DFT results

tetragonal Sr4BiNTe (space group I4mm) by HSE06+SOC -> c-axis Seebeck coefficient αc (undoped, T = 900 K) -16 μV K⁻¹
monoclinic TeSe5 (space group C2) by r2SCAN+SOC (remark: The undoped crystal's own electrons and holes change the coefficient by 10 μV/K or more up to 10¹⁸ per cm³ at 900 K, and the second set's often at heavier doping and lower temperature too. Those values hang on the gap, and on giving electrons and holes the same relaxation time. r2SCAN usually makes a gap too narrow. HSE06 gives these bands a gap of 1.30 eV) -> Seebeck coefficient S of the undoped material in its most conductive direction at 600 K -86 μV K⁻¹, intrinsic S at T = 900 K along the principal axis with the second-largest σ -32 μV K⁻¹, Seebeck coeff. (intrinsic, 3rd most conductive direction, 900 K) -9 μV K⁻¹
orthorhombic K2AgVS4 (space group Fddd) by r2SCAN+SOC -> Sb (undoped, 900 K) 333 μV K⁻¹
orthorhombic Al5Sb3Te3 (space group Pmm2) by r2SCAN+SOC (remark: The undoped crystal's own electrons and holes change the coefficient by 10 μV/K or more up to 10¹⁸ per cm³ at 900 K, and the second set's often at heavier doping and lower temperature too. Those values hang on the gap, and on giving electrons and holes the same relaxation time. r2SCAN usually makes a gap too narrow. HSE06 gives these bands a gap of 1.43 eV) -> intrinsic Seebeck coefficient along the a axis at 600 K -34 μV K⁻¹
tetragonal BaHfN2 (space group P4/nmm) by r2SCAN+SOC -> c-axis Seebeck coefficient αc (undoped, T = 900 K) 292 μV K⁻¹
orthorhombic Ba2YGeS5 (space group Cmc21) by r2SCAN+SOC (remark: The undoped crystal's own electrons and holes change the coefficient by 10 μV/K or more up to 10²¹ per cm³ at 300 K, up to 10²¹ at 600 K and up to 10²¹ at 900 K, and the second set's often at heavier doping and lower temperature too. Those values, of which some even have their sign reversed, hang on the overlap, and on giving electrons and holes the same relaxation time. r2SCAN can close a real gap) -> S (undoped, 300 K) 0 μV K⁻¹
orthorhombic Ba3P4 (space group Fdd2) by r2SCAN+SOC (remark: The undoped crystal's own electrons and holes change the coefficient by 10 μV/K or more up to 10¹⁸ per cm³ at 600 K and up to 10¹⁹ at 900 K, and the second set's often at heavier doping and lower temperature too. Those values, of which some even have their sign reversed, hang on the gap, and on giving electrons and holes the same relaxation time. r2SCAN usually makes a gap too narrow. HSE06 gives these bands a gap of 1.09 eV) -> Sb (undoped, 300 K) 15 μV K⁻¹
Ba5Hf4S13 (space group I4/mmm) by r2SCAN+SOC (remark: The undoped crystal's own electrons and holes change the coefficient by 10 μV/K or more up to 10¹⁹ per cm³ at 900 K, and the second set's often at heavier doping and lower temperature too. Those values hang on the gap, and on giving electrons and holes the same relaxation time. r2SCAN usually makes a gap too narrow. HSE06 gives these bands a gap of 1.37 eV) -> c-axis Seebeck coefficient αc (undoped, T = 600 K) 747 μV K⁻¹, c-axis Seebeck coefficient αc (undoped, T = 900 K) 267 μV K⁻¹
Fe3Al2Si3 (space group P-1) by r2SCAN+SOC (remark: The undoped crystal's own electrons and holes change the coefficient by 10 μV/K or more up to 10¹⁹ per cm³ at 600 K and up to 10²⁰ at 900 K, and the second set's often at heavier doping and lower temperature too. Those values hang on the gap, and on giving electrons and holes the same relaxation time) -> Seebeck coeff. (intrinsic, 3rd most conductive direction, 300 K) 114 μV K⁻¹
Ge5Si11 (space group P1) by HSE06+SOC -> Seebeck coefficient S of the undoped material in its most conductive direction at 900 K -22 μV K⁻¹
alpha-PbO2 (space group Pbcn) by HSE06+SOC -> S (undoped, 300 K) -297 μV K⁻¹, S (undoped, 600 K) -160 μV K⁻¹, S (undoped, 900 K) -125 μV K⁻¹
Bi4Se3S3 (space group Pmc21) by r2SCAN+SOC (remark: The undoped crystal's own electrons and holes change the coefficient by 10 μV/K or more up to 10¹⁹ per cm³ at 900 K, and the second set's often at heavier doping and lower temperature too. Those values hang on the gap, and on giving electrons and holes the same relaxation time. r2SCAN usually makes a gap too narrow. HSE06 gives these bands a gap of 1.11 eV) -> Sb (undoped, 600 K) -93 μV K⁻¹, Sb (undoped, 900 K) -97 μV K⁻¹
hexagonal Ba3(BO3)As (space group P63/mmc) by r2SCAN+SOC -> c-axis Seebeck coefficient αc (undoped, T = 900 K) 561 μV K⁻¹
orthorhombic Li2UO4 (space group Pnma) by r2SCAN+SOC -> S (undoped, 900 K) 967 μV K⁻¹
WMoS4 (space group P-3m1) by HSE06+SOC -> S (undoped, 600 K) -199 μV K⁻¹
trigonal Rb3Sb2Br9 (space group P-3m1) by r2SCAN+SOC -> S (undoped, 900 K) 13 μV K⁻¹